Computed values

With optB86b-vdW on r2SCAN geometries, we obtain for Bi migration by the vacancy mechanism in NiSi2 (space group Fm-3m) (on Si's site, paired with a vacancy of Si, rich limits set by the pure elements or spontaneous vacancies, ignoring other compounds) (remark: the same calculation in r2SCAN missed its lab check; an upper bound; diffusion in real samples may be far faster) an activation energy of diffusion with equilibrium vacancies, Ni-rich of 0.63 eV and an activation energy of diffusion with equilibrium vacancies, Si-rich of 1.12 eV.

With DFT-r2SCAN, we obtain for Zn migration by the vacancy mechanism in MoC (space group P-6m2) (on Mo's site, paired with a vacancy of Mo, rich limits set by the pure elements or spontaneous vacancies, ignoring other compounds) (remark: this method missed its lab check; diffusion in real samples may be far faster) an activation energy of diffusion with equilibrium vacancies, Mo-rich of 8.10 eV and an activation energy of diffusion with equilibrium vacancies, C-rich of 7.67 eV.

With optB86b-vdW on r2SCAN geometries, we obtain for In migration by the vacancy mechanism in Re (space group P63/mmc) (on Re's site, paired with a vacancy of Re) (remark: the same calculation in r2SCAN missed its lab check on differences between solutes) an E_a for diffusion, equilibrium c_v of 4.73 eV and an extrinsic diffusion activation energy (fixed vacancy concentration) of 1.40 eV.

With RPBE on r2SCAN geometries, we obtain for Si migration by the vacancy mechanism in RuAl (space group Pm-3m) (starting from Si on Ru's site and a vacancy of Ru, whose lowest pair has Si moved to Al's site, rich limits set by the pure elements or spontaneous vacancies, ignoring other compounds) (remark: the same calculation in r2SCAN missed its lab check; diffusion in real samples may be far faster) an activation energy of diffusion with equilibrium vacancies, Ru-rich of 2.45 eV and an activation energy of diffusion with equilibrium vacancies, Al-rich of 1.18 eV.

Calculations on vacancy-mediated migration of Zn in OsAl (space group Pm-3m) (Os-substitutional, in a pair with V_Os, rich limits at Δμ_i = 0 or zero vacancy formation energy, whichever is reached first, without other compounds) with DFT-r2SCAN (remark: this method missed its lab check; an upper bound; diffusion in real samples may be far faster) yield an activation energy of diffusion with equilibrium vacancies, Os-rich of 4.26 eV and an activation energy of diffusion with equilibrium vacancies, Al-rich of 3.37 eV.

With optB86b-vdW on r2SCAN geometries, we obtain for vacancy-mediated migration of vanadium in WC (tungsten carbide) (space group P-6m2) (W-substitutional, in a pair with V_W, rich limits at Δμ_i = 0 or zero vacancy formation energy, whichever is reached first, without other compounds) (remark: the same calculation in r2SCAN missed its lab check; diffusion in real samples may be far faster) an activation energy of diffusion with equilibrium vacancies, W-rich of 10.11 eV and an activation energy of diffusion with equilibrium vacancies, C-rich of 9.62 eV.

Calculations on vacancy-mediated migration of Os in Ni3Si (trinickel silicide) (space group Pm-3m) (Ni-substitutional, in a pair with V_Ni, rich limits at Δμ_i = 0 or zero vacancy formation energy, whichever is reached first, without other compounds) with RPBE on r2SCAN geometries (remark: the same calculation in r2SCAN missed its lab check; diffusion in real samples may be far faster) yield an activation energy of diffusion with equilibrium vacancies, Ni-rich of 2.52 eV and an activation energy of diffusion with equilibrium vacancies, Si-rich of 1.95 eV.

Calculations on vacancy-mediated migration of Ta in Ru2Al3 (space group I4/mmm) (Ta_Ru + V_Ru start, lowest-energy pair with Ta on the Al site, rich limits from the elemental phases or spontaneous vacancy formation, competing phases ignored) with PBEsol on r2SCAN geometries (remark: the same calculation in r2SCAN missed its lab check; an upper bound; diffusion in real samples may be far faster) yield an activation energy of diffusion with equilibrium vacancies, Ru-rich of 5.53 eV and an activation energy of diffusion with equilibrium vacancies, Al-rich of 3.86 eV.